Calculated properties

PBEsol run on alpha-quartz germanium dioxide, interstitial Ti atom, in the energetically most favorable arrangement on its migration route (remark: not checked against measurements) finished: relaxation volume (charge +2, Fermi level at the valence band top) = 18.8 Å³, relaxation volume (charge +2, Fermi level at the conduction band bottom) = 28.7 Å³
r2SCAN run on theta-alumina (C2/m, No. 12), interstitial Hf atom, in the energetically most favorable arrangement on its migration route (remark: depends on the cell's size; a rival form or path lies close; not checked against measurements) finished: relaxation volume (charge +2, Fermi level at the valence band top) = 28.1 Å³, relaxation volume (charge +2, Fermi level at the conduction band bottom) = 42.4 Å³
PBEsol run on calcium fluoride (Fm-3m, No. 225), interstitial Zn atom, in the energetically most favorable arrangement on its migration route (remark: not checked against measurements) finished: relaxation volume (charge 0) = 21.6 Å³
PBEsol run on cubic yttrium oxide, interstitial Ag atom, in the energetically most favorable arrangement on its migration route (remark: a rival form or path lies close; not checked against measurements) finished: relaxation volume (charge +1, Fermi level at the valence band top) = 11.9 Å³, relaxation volume (charge +1, Fermi level at the conduction band bottom) = 16.0 Å³
DD-r²SCAN run on MgO (Fm-3m), Li on Mg's site next to Ti on Mg's site, in its lowest form at each charge (remark: not checked against measurements) finished: relaxation volume (charge +1, Fermi level at the valence band top) = 0.0 Å³, relaxation volume (charge +1, Fermi level at the conduction band bottom) = 10.3 Å³, slope of the formation energy with tensile biaxial strain in the (001) plane (charge +1, Fermi level at the valence band top, minimum over orientations) = -5 meV/%, slope of the formation energy with tensile biaxial strain in the (001) plane (charge +1, Fermi level at the valence band top, maximum over orientations) = 11 meV/%, slope of the formation energy with tensile strain under uniaxial stress along [110] (charge +1, Fermi level at the valence band top, minimum over orientations) = -2 meV/%, slope of the formation energy with tensile strain under uniaxial stress along [110] (charge +1, Fermi level at the valence band top, maximum over orientations) = 10 meV/%
HSE06 run on β-gallium oxide, complex of Ga-site Ca and Ga-site Ti, ground-state structure at each charge state q (remark: not checked against measurements) finished: relaxation volume (charge +1, Fermi level at the valence band top) = 14.2 Å³, relaxation volume (charge +1, Fermi level at the conduction band bottom) = 21.6 Å³
HSE06 run on zircon-type ZrSiO4, complex of Zr-site La and O-site N, ground-state structure at each charge state q (remark: the pair may not be bound; not checked against measurements) finished: relaxation volume (charge -2, Fermi level at the valence band top) = 21.7 Å³, relaxation volume (charge -2, Fermi level at the conduction band bottom) = 12.9 Å³, slope of the formation energy with tensile biaxial strain in the (001) plane (charge -2, Fermi level at the valence band top) = -360 meV/%, slope of the formation energy with tensile strain under uniaxial stress along [100] (charge -2, Fermi level at the valence band top, minimum over orientations) = -175 meV/%, slope of the formation energy with tensile strain under uniaxial stress along [100] (charge -2, Fermi level at the valence band top, maximum over orientations) = -170 meV/%
DD-r²SCAN run on cubic boron arsenide, B-site Sb, ground-state structure at each charge state q (remark: not checked against measurements) finished: relaxation volume (charge 0) = 25.1 Å³, slope of the formation energy with tensile biaxial strain in the (001) plane (charge 0) = -349 meV/%, slope of the formation energy with tensile strain under uniaxial stress along [110] (charge 0, minimum over orientations) = -205 meV/%, slope of the formation energy with tensile strain under uniaxial stress along [110] (charge 0, maximum over orientations) = -139 meV/%